DFT results

crystal	symmetry	system	experiment	functional	remark	result
monoclinic ordered LaSn0.25Ge0.75	Cm	-3% equibiaxial strain in (010)	-	WC	-	near-Fermi-level density of states (DOS, window half-width ≈ 0.2 eV) 0.956 states/eV per atom
NbW5V2	I4/mmm	-	-	r²SCAN	-	near-Fermi-level density of states (DOS, window half-width ≈ 0.2 eV) 0.527 states/eV per atom
orthorhombic La2Au3Sb	Pmm2	-	-	HSE06	-	near-Fermi-level density of states (DOS, window half-width ≈ 0.2 eV) 0.362 states/eV per atom
cubic MgHfIrGa	F-43m	-	-	PBEsol	-	near-Fermi-level density of states (DOS, window half-width ≈ 0.2 eV) 0.415 states/eV per atom; mean carrier speed at the Fermi energy 4.560 10⁵ m/s
orthorhombic ordered Sn0.5Ge0.25Si0.25	Pmm2	-	-	HSE06	-	near-Fermi-level density of states (DOS, window half-width ≈ 0.2 eV) 0.015 states/eV per atom
rhombohedral LaPt2Al	R-3m	-	-	PBEsol	-	near-Fermi-level density of states (DOS, window half-width ≈ 0.2 eV) 0.499 states/eV per atom; mean carrier speed at the Fermi energy 5.544 10⁵ m/s; isotropic shear modulus μ (Hill approximation) 37.91 GPa; Young's modulus (Voigt–Reuss–Hill average) 102.2 GPa; elastic constant C11 186.8 GPa; elastic constant C12 86.72 GPa
SnGe2	P-3m1	+0.5% biaxial strain in the (0001) plane	-	r²SCAN	-	near-Fermi-level density of states (DOS, window half-width ≈ 0.2 eV) 0.040 states/eV per atom; E(ε) − E(0) 0.572 meV/atom; average in-plane stress (σ_xx + σ_yy)/2 (tensile > 0) 0.672 GPa
orthorhombic NbMoSi2	Imm2	cell parameters taken from NbMoAs2	-	PBEsol	-	near-Fermi-level density of states (DOS, window half-width ≈ 0.2 eV) 0.644 states/eV per atom; mean carrier speed at the Fermi energy 3.077 10⁵ m/s; intraband plasma frequency ω_p (isotropic average) 3.500 eV; product of resistivity and electron mean free path, averaged over directions 15.35 10⁻¹⁶ Ω m²
L12 FePt3	Pm-3m	-	ordered moment = 3.3 μB (Cu3Au type, for Fe, atomically ordered, neutron diffraction)	r2SCAN+SOC	not the ground state	near-Fermi-level density of states (DOS, window half-width ≈ 0.2 eV) 0.760 states/eV per atom; maximum spin magnetic moment on a single atom 3.497 μB; largest magnitude of the atomic orbital moment μ_L 0.073 μB
cubic ScNiCuZn	F-43m	-	-	HSE06	-	near-Fermi-level density of states (DOS, window half-width ≈ 0.2 eV) 0.461 states/eV per atom; mean carrier speed at the Fermi energy 6.707 10⁵ m/s
rhombohedral SrAl2Zn2Ga2	R-3m	cell parameters taken from SrMg2Zn2Ga2	-	HSE06	-	near-Fermi-level density of states (DOS, window half-width ≈ 0.2 eV) 0.341 states/eV per atom
fluorite-type GeO2	-	-	-	LDA	-	near-Fermi-level density of states (DOS, window half-width ≈ 0.2 eV) 0.076 states/eV per atom; relative energy vs. the Pa-3 polymorph 486.0 meV/atom
monoclinic PtAuBi3	P2_1/m	-	-	HSE06	-	near-Fermi-level density of states (DOS, window half-width ≈ 0.2 eV) 0.347 states/eV per atom
hexagonal WNi2Al	P6_3/mmc	-	-	WC	-	near-Fermi-level density of states (DOS, window half-width ≈ 0.2 eV) 0.734 states/eV per atom
rhombohedral In3BPSb3	R3m	-	-	PBEsol	-	near-Fermi-level density of states (DOS, window half-width ≈ 0.2 eV) 0.109 states/eV per atom; isotropic shear modulus μ (Hill approximation) 24.95 GPa; Young's modulus (Voigt–Reuss–Hill average) 64.88 GPa; elastic constant C11 82.47 GPa; elastic constant C12 36.38 GPa; elastic constant C13 33.99 GPa
orthorhombic Sr2IrPtIn4	Amm2	-	-	HSEsol	-	near-Fermi-level density of states (DOS, window half-width ≈ 0.2 eV) 0.352 states/eV per atom
Hf2MnVPt4	Cmmm	-	-	r2SCAN+rVV10	-	near-Fermi-level density of states (DOS, window half-width ≈ 0.2 eV) 0.516 states/eV per atom; spin polarization near the Fermi level 8.72 %; maximum spin magnetic moment on a single atom 4.050 μB
orthorhombic Zr3SiSe	Cmcm	(001) biaxial strain, ε_∥ = +2.4%, ε_⊥ = 0	-	PBEsol	-	near-Fermi-level density of states (DOS, window half-width ≈ 0.2 eV) 0.670 states/eV per atom; E(ε) − E(0) 17.75 meV/atom; average in-plane stress (σ_xx + σ_yy)/2 (tensile > 0) 5.439 GPa
NiAuIn	Imma	+3% uniaxial strain along [010], other dimensions held	-	r²SCAN	-	near-Fermi-level density of states (DOS, window half-width ≈ 0.2 eV) 0.406 states/eV per atom; E(ε) − E(0) 6.611 meV/atom; σ (uniaxial, tension positive) 3.799 GPa
rhombohedral TiF	R-3m	+1% equibiaxial strain in (0001)	-	rVV10	doubtful: the average over energy may be far from the value at the Fermi level itself, and can even change the other way	near-Fermi-level density of states (DOS, window half-width ≈ 0.2 eV) 0.407 states/eV per atom; mean carrier speed at the Fermi energy 1.263 10⁵ m/s
TaPdCu	P-6m2	on the lattice of TaNiCu	-	r2SCAN+rVV10	-	near-Fermi-level density of states (DOS, window half-width ≈ 0.2 eV) 0.552 states/eV per atom; mean carrier speed at the Fermi energy 5.525 10⁵ m/s; intraband plasma frequency ω_p (isotropic average) 6.668 eV; intraband plasma energy for polarisation parallel to the basal plane 6.062 eV; free-carrier plasma energy in the c direction 7.740 eV; product of resistivity and electron mean free path, averaged over directions 7.412 10⁻¹⁶ Ω m²
CdSc4C2S	P-6m2	-	-	HSE06	-	near-Fermi-level density of states (DOS, window half-width ≈ 0.2 eV) 0.328 states/eV per atom
trigonal Mg6IrPd2	P-3m1	-	-	HSE06	-	near-Fermi-level density of states (DOS, window half-width ≈ 0.2 eV) 0.310 states/eV per atom
tetragonal InNi2Si2	I4/mmm	cell parameters taken from MgNi2Si2	-	HSE06	-	near-Fermi-level density of states (DOS, window half-width ≈ 0.2 eV) 0.421 states/eV per atom
cubic TiRh2In	Fm-3m	cell parameters taken from MgRh2In	-	LDA	-	near-Fermi-level density of states (DOS, window half-width ≈ 0.2 eV) 0.927 states/eV per atom; mean carrier speed at the Fermi energy 2.419 10⁵ m/s
tetragonal BaMgIn3	I-4m2	-	-	vdW-DF-C09	-	near-Fermi-level density of states (DOS, window half-width ≈ 0.2 eV) 0.320 states/eV per atom
tetragonal HfNbO4	I-4m2	at 8 GPa	-	r²SCAN	-	near-Fermi-level density of states (DOS, window half-width ≈ 0.2 eV) 0.729 states/eV per atom; intraband plasma frequency ω_p (isotropic average) 2.268 eV; intraband plasma energy for polarisation parallel to the basal plane 2.698 eV; free-carrier plasma energy in the c direction 0.935 eV; product of resistivity and electron mean free path, averaged over directions 18.01 10⁻¹⁶ Ω m²; ab-plane ρ × λ 13.16 10⁻¹⁶ Ω m²
tetragonal Nb3Ru4Mo	P4/mmm	cell parameters taken from Nb3W4Mo	-	HSE06	-	near-Fermi-level density of states (DOS, window half-width ≈ 0.2 eV) 0.988 states/eV per atom
Ti3Ru	Immm	on the lattice of Zr3Ru	-	WC	-	near-Fermi-level density of states (DOS, window half-width ≈ 0.2 eV) 1.358 states/eV per atom; mean carrier speed at the Fermi energy 1.843 10⁵ m/s
tetragonal La3Zn2Sn	P4/mmm	-	-	SCAN	-	near-Fermi-level density of states (DOS, window half-width ≈ 0.2 eV) 0.852 states/eV per atom
WC-type MoN	P-6m2	-	-	revTPSS	-	near-Fermi-level density of states (DOS, window half-width ≈ 0.2 eV) 0.548 states/eV per atom; mean carrier speed at the Fermi energy 6.346 10⁵ m/s
Mo2IrSi3	P4/mmm	+3% biaxial strain in the (110) plane, other dimensions held	-	vdW-DF-cx	-	near-Fermi-level density of states (DOS, window half-width ≈ 0.2 eV) 0.705 states/eV per atom; E(ε) − E(0) 36.63 meV/atom; average in-plane stress (σ_xx + σ_yy)/2 (tensile > 0) 13.12 GPa